Simulation summary

| formula | case | functional | remark | transition level above valence band of Si0.75Ge0.25 (+2/+1) [eV] | transition level above valence band of Si0.75Ge0.25 (+1/0) [eV] |
|---|---|---|---|---|---|
| Ge vacancy near the interface in a HfO$_{2}$/SiO$_{2}$/Si$_{0.75}$Ge$_{0.25}$(001) stack, Si$_{0.75}$Ge$_{0.25}$ strained to Si | Si$_{0.75}$Ge$_{0.25}$ side of interface 4 (lower (001) face, against SiO$_{2}$), 3.1 Å deep, coordinated by 2 Ge + 2 Si | TASK | one site in one model; one charge is only metastable; not converged with the cell's size; the same calculation in HSE06 missed its lab check | -0.48 | -0.17 |